Formula, Space group, Method, Remark, Energy relative to the composition-weighted average of ZnSe and CdSe in their P42/mnm forms [meV/atom]
ZnCd3Se4, Amm2, WC, doubtful: it includes the strain energy of another functional's geometry, 11.90